[r2SCAN meta-GGA] Pb2CdS2Te in Cm: theoretical VBM–CBM gap = 0.72 eV
[r2SCAN0] NaLaSeS in C2/m: theoretical VBM–CBM gap = 3.97 eV
[MN12-SX] tetragonal Pb2LaNbO6 in I4/m, tetragonal, with the lattice vectors of Ba2LaNbO6: theoretical VBM–CBM gap = 2.77 eV
[HSE12s] monoclinic RbTlCuAuI4 in C2, monoclinic, ε = +1% along [100], all other strain components zero: theoretical VBM–CBM gap = 3.81 eV
[GGA-PBEsol] rhombohedral Sr3CaRh6Zn2 in R3m, rhombohedral: theoretical VBM–CBM gap = 0.00 eV
[DFT-LDA] monoclinic Ba3Pb2SnS6 in C2, monoclinic: theoretical VBM–CBM gap = 1.86 eV
[HSE06 hybrid DFT] RbAlSi in P63/mmc, on the lattice of KAlSi: theoretical VBM–CBM gap = 0.79 eV
[HSE06 hybrid DFT] Mg5CdO6 in P-3m1, on the lattice of Mg5ZnO6: theoretical VBM–CBM gap = 4.48 eV
[SG4] rhombohedral Ca2AuZn3 in R-3m, rhombohedral: theoretical VBM–CBM gap = 0.00 eV
[r2SCAN meta-GGA] Ag3SnF7 in Cm, at 2 GPa: theoretical VBM–CBM gap = 1.24 eV
[r2SCAN meta-GGA] Cs2Rb3KAt6 in Cm: theoretical VBM–CBM gap = 3.60 eV
[r2SCAN meta-GGA] YSn in P21/m: theoretical VBM–CBM gap = 0.00 eV
[GGA-PBEsol] TaPdAl in I4mm: theoretical VBM–CBM gap = 0.00 eV
[LAK] orthorhombic Ba2Pt2SnSbGe4 in Amm2, orthorhombic: theoretical VBM–CBM gap = 0.00 eV
[HSE06 hybrid DFT] LiScAgGa in I-4m2 (remark: doubtful: the gap is so narrow that the bands may be crossed or inverted): theoretical VBM–CBM gap = 0.12 eV
[HSE06 hybrid DFT] monoclinic CsK2Ag2H5 in C2/m, monoclinic (remark: doubtful): theoretical VBM–CBM gap = 1.36 eV